First-principles data

1. In4MnPd5 (P4/mmm): MS-B86bl (remark: not the ground state) near-Fermi-level density of states (DOS, window half-width ≈ 0.2 eV) 0.387 states/eV per atom, spin polarization P close to the Fermi level -6.14 %, maximum site-projected spin moment 4.108 Bohr magnetons
2. In2Sc6CN (P4/mmm, No. 123), [110], [001] shear strain component = +0.75%: r²SCAN mean nearest-neighbour distance 2.432 Å, minimum first-shell coordination distance d_min of C 2.253 Å, largest C–ligand distance in the first coordination shell 2.265 Å